Simulation summary

Within detailed balance with unit sticking on rev-vdW-DF2, CO on Si-terminated C54-TiSi₂(111) (remark: this method missed its lab check on binding energies) is found to have a log10 of the rate constant for desorption in s⁻¹ at 200 °C of 2.3, a log10 of the rate constant for desorption in s⁻¹ at 300 °C of 4.6 and a log10 of the rate constant for desorption in s⁻¹ at 400 °C of 6.2. Within r2SCAN+rVV10//rev-vdW-DF2, CH₃* on Mo(110) (1.12 nm² cell) (remark: a forced packing, past saturation) is found to have a mean adsorption energy (per adsorbate, negative for favorable adsorption) at a surface density of 11.6 nm⁻² of -1.70 eV.